- Hf6WO6N6 (R-3): r2SCAN calculated E_gap 2.0 eV